Crystal  Space group  System  Theory  Remark  Result
(001) SrPdP surface  P2_13  12.7 Å thin film  PET-OMat-S (machine-learned potential)  -  surface energy γ 0.8 J m-2
Cd3Hg2S4Te  Imm2  -  PET-OMat-S (machine-learned potential)  -  minimum optical phonon frequency ω_min at the Γ point (imaginary modes negative) 16.89 cm-1
Ti3In  Pm-3n  -  HSE03  -  D(E) averaged from about 0.4 eV below to about 0.4 eV above EF 1.110 states/eV per atom
Sn2PtS3Se3  P3m1  Ge substituting for Sn (site 2 of 2), 1 in 8  rVV10  -  substitutional energy 0.7 eV
InGa4P5  I-4m2  -  PBEsol  -  elastic stiffness c13 58.86 GPa; elastic stiffness c33 126.4 GPa; elastic stiffness c44 60.47 GPa; Poisson's ratio (Voigt–Reuss–Hill average) 0.254; empirically estimated Vickers hardness 7.189 GPa; speed of sound (longitudinal, polycrystalline) 5.774 km/s
MgZnSi2P4  I-4  Be substituting for Mg, 1 in 5  LC-ωPBE  -  calculated widest gap in the density of states around EF 6.394 eV; calculated energy gap between occupied and unoccupied states 6.394 eV
Au7Zn2Ga2  Imm2  -  PBEsol  -  calculated Eg 0.0 eV
FeNi5P  P4/mmm  -  mBEEF  -  magnetic moment per atom 0.7 μB/atom
WMo2VSe8  Pmm2  neutral v_Se (next to 2 Mo and 1 V), periodic cell with 24 atoms  MS-PBEl  -  D(E) averaged from about 0.4 eV below to about 0.4 eV above EF 0.271 states/eV per atom; spin polarization around the Fermi energy -13.54 %; cell spin magnetic moment 1.765 μ_B; largest local magnetic moment (spin contribution) 1.327 μ_B
(010) KCNS surface  Pbcm  9.9 Å thin film  revTPSS  doubtful: it includes the strain energy of another functional's geometry  surface energy γ 0.1 J m-2
(100) Zr2AgAl2 surface  P4/mbm  13.2 Å thin film  PBEsol  doubtful: the k-mesh, or the interpolation on it, may be too coarse  work function 3.8 eV
ErNiAl  P-62m  (10-10) surface, 6.0 Å film  PBEsol  -  D(E) averaged from about 0.2 eV below to about 0.2 eV above EF 2.627 states/eV per atom; spin polarization around the Fermi energy -75.59 %; largest local magnetic moment (spin contribution) 2.584 μ_B
Ca4BiTe2Br  Cccm  -  r2SCAN+D4  -  photon energy at which the absorption coefficient reaches 10 μm⁻¹ 2.279 eV; reflectance (589 nm) 26.32 %; RI at 589 nm 3.077; optical constant k at λ = 589 nm 0.288; RI at 193 nm 1.511; optical constant k at λ = 193 nm 1.839
ScZrIn  P63/mmc  (10-10) surface, 17.3 Å film  HSEsol+SOC  doubtful: the cells may differ in a second way, such as a distortion that only some of them made, so their differences needn't come from the stated change  D(E) averaged from about 0.2 eV below to about 0.2 eV above EF 0.722 states/eV per atom
HgZn7S8  Cm  neutral Cu_i, vs. pure elements, 32 atoms/cell  r2SCAN+D4+SOC  doubtful: it includes the strain energy of another functional's geometry  formation enthalpy 2.3 eV
Sc4FeRuPd2  P4/mmm  -  LDA  -  D(E) averaged from about 0.4 eV below to about 0.4 eV above EF 0.478 states/eV per atom
(110) Li2CaI4 surface  C2/m  8.6 Å thin film  r2SCAN  -  calculated Eg 4.4 eV
Fr3KBr4  Cmmm  -  HSE06  -  bulk modulus B0 11 GPa
CsHgTlCl6  P312  -  HSE06  -  E_form -1.1 eV atom⁻¹
(11-20) PdAuIn surface  R-3m  8.8 Å thin film  r2SCAN  -  surface energy γ 0.8 J m-2
Fe8Co4SiGe3  P-43m  -  PBEsol+DMFT  -  highest long-lived on-site d-electron moment in the paramagnetic (PM) phase 2.489 μ_B; maximum instantaneous local moment of a d shell 2.703 μ_B
W2SSeTe2  P3m1  -  evGW0@r2SCAN  -  calculated widest gap in the density of states around EF 0.954 eV; calculated energy gap between occupied and unoccupied states 0.954 eV
La2SbSe  R-3m  -  vdW-DF-cx  -  calculated Eg 0.0 eV
SnGe3Si3  Cm  -  r2SCAN  -  unit-cell parameter a 6.976 Å; cell length b 4.024 Å; lattice parameter c 23.19 Å